First-principles data

optB86b-vdW run on orthorhombic In₄Ni₂LuY (space group Amm2) (remark: doubtful: it includes the strain energy of another functional's geometry) finished: formation enthalpy = -0.4 eV atom⁻¹
r²SCAN+D3(BJ)+SOC run on YScAu2Ge2 (space group P3m1) (remark: doubtful: it includes the strain energy of another functional's geometry) finished: formation enthalpy = -0.9 eV atom⁻¹